Simulation summary

When the reaction Ir(acac)(CO)2* + O* → Ir(CO)2* + CH3C(O)2CHC(CH3)O* on Ir(211) (acac: acetylacetonate) is calculated with harmonic transition-state theory on optB88-vdW//rev-vdW-DF2 (remark: the same calculation in rev-vdW-DF2 missed its lab check on barriers; the saddle is only one stage's, and another may be higher; DFT didn't follow the whole path; the saddle is mainly another motion than the bond's breaking), the log10 of the forward rate coefficient in s⁻¹ per surface site at 200 °C, for unit coverages of the reactants is -13.9, the log10 of the forward rate coefficient in s⁻¹ per surface site at 300 °C, for unit coverages of the reactants is -9.6, the log10 of the forward rate coefficient in s⁻¹ per surface site at 400 °C, for unit coverages of the reactants is -6.5 and the log10 of the reverse rate coefficient in s⁻¹ per surface site at 300 °C, for unit coverages of the reacting species is -3.0.
When the reaction aniline → NHPh* + H* (by N-H scission) on clean Ru(10-10) (at a gas pressure of 10 Pa, in a 0.92 nm² simulation cell) is calculated with transition-state theory on optB88-vdW//r²SCAN+rVV10 (remark: r2SCAN+rVV10 missed its lab check on sticking probabilities; its electronic state is in doubt; r2SCAN+rVV10's magnetism here may be an artefact; with estimated vibrations), the log10 of the net turnover frequency in s⁻¹ at 150 °C, neglecting competing reactions is 3.7, the log10 of the net turnover frequency in s⁻¹ at 250 °C, neglecting competing reactions is 4.3, the log10 of the net turnover frequency in s⁻¹ at 350 °C, neglecting competing reactions is 4.3 and the log10 of the net turnover frequency in s⁻¹ at 450 °C, neglecting competing reactions is 4.3.